First-principles data

| Formula | Case | Theory | Remark | Result |
|---|---|---|---|---|
| bare Ru(0001) | band of the symmetric W-F stretch of F bonded to Ru and W (one mode per cell) at the reacting site after the step WF6 → WF5* + F*, 1.0 nm² cell | rev-vdW-DF2 | not checked against measurements; the product may have lower forms | IR intensity per cell from the dynamic dipole normal to the surface 4.9 km/mol |
| bare (0001) surface of α-quartz SiO<sub>2</sub>, capped by siloxane (Si–O–Si) bridges | etch step (*O)SiF3 + HF(g) → *OH + SiF4(g) (HF breaking the last Si-O back bond; once the site has reacted with 3 HF), lateral cell size: 1.44 nm² | RPBE//r2SCAN+rVV10 | not checked against measurements | adsorption energy of the pre-reaction complex (negative if exothermic) 0.09 eV; net energy change from isolated reactants to isolated products -0.56 eV; reaction energy from separated reactants to separated products at the most favorable site found -0.59 eV; energy of reaction from infinitely separated reactants to surface-bound products prior to desorption -0.45 eV; energy required to desorb the volatile reaction product -0.11 eV |
| bare monoclinic HfO2(-111) | surface Hf atom (bonded to 6 O, and to As of the adsorbate; 1.1 Å below the adsorbate-free surface's top heavy atom) beside intact adsorbed AsH3, coverage 0.76 per nm² | r2SCAN ΔSCF on r2SCAN+rVV10 geometries | its lab check passed, but had no case like this; less sure for a transition metal in a compound | Hf 4f7/2 core-level shift with respect to the substrate line 0.20 eV; initial-state term of ΔE<sub>B</sub>(Hf 4f7/2) relative to the substrate line 0.19 eV; core-hole screening contribution to the Hf 4f7/2 BE shift relative to the substrate signal 0.01 eV |
| bare GaN(10-10) | surface N atom (bonded to 3 Ga, and to C of the adsorbate; 0.1 Å below the adsorbate-free surface's top heavy atom) beside intact adsorbed Mo(CO)6, coverage 1.01 per nm² | r2SCAN ΔSCF on r2SCAN+rVV10 geometries | its lab check passed, but had no case like this | E<sub>B</sub>(N 1s) (adsorbate-free surface E<sub>vac</sub> = 0, calibrated to one experimental line) 402.89 eV; N 1s core-level shift with respect to the substrate line 1.10 eV; initial-state term of ΔE<sub>B</sub>(N 1s) relative to the substrate line 0.81 eV; core-hole screening contribution to the N 1s BE shift relative to the substrate signal 0.29 eV |